r2SCAN+SOC predicts that orthorhombic Fr$_2$Pt$_3$S$_4$ (Fmmm) has a valence spin splitting of 0.00 meV, a valence spin splitting coefficient α of 0.00 eV Å, a conduction spin splitting of 0.00 meV and a conduction spin splitting coefficient α of 0.00 eV Å.
r²SCAN predicts that orthorhombic ErOsB$_4$ (Pbam) (remark: metallic, and in good metals electrons carry most of the heat) has a bulk over shear modulus of 1.28, a longitudinal sound speed of 6.81 km/s, a transverse sound speed of 4.21 km/s, a mean sound speed of 4.65 km/s, a Debye temperature of 641 K and a minimum lattice thermal conductivity of 1.8 W/(m K).
r²SCAN predicts that CsCl-type LiAg (Pm-3m) has a states at the Fermi level per eV per atom of its element (Ag 4d) of 0.025.
HSE06 predicts that trigonal TlMn$_2$Br$_6$ (P$\bar{3}$1m) has a calculated band gap of 0.58 eV.
r2SCAN+rVV10 predicts that CsBeSbTe3 (P21/m) has a quadrupole coupling size (Be) of 0.132 MHz, a highest NQR line (Be) of 0.068 MHz, a field gradient Vzz (Sb) of 3.07 ×10²¹ V/m², a field gradient's asymmetry (Sb) of 0.91, a quadrupole coupling size (Sb) of 40.3 MHz and a highest NQR line (Sb) of 10.8 MHz.
r²SCAN gives tetragonal gallium(III) phosphide (P4$_2$/mnm) a hole mass (in the ab plane) of 0.51 m_e and a hole mass (along c) of 0.98 m_e. Experimentally, GaP (F-43m) has a hole mass of 0.6 m_e (single value). Experimentally, GaP (zincblende, F-43m) has a hole mass of 0.5 m_e (300 K).
r²SCAN gives orthorhombic LaPdSi$_2$ (Cmcm) a width of hyperbolic range of 0.00 eV and a mean interband ε2 from 800 to 2500 nm of 26.
r²SCAN predicts that hexagonal YNi$_2$Si (P6$_3$/mmc) has a states at the Fermi level per eV per atom of its element (Y 4d) of 0.61, a states at the Fermi level per eV per atom of its element (Ni 3d) of 0.44 and a states at the Fermi level per eV per atom of its element (Si 3p) of 0.47.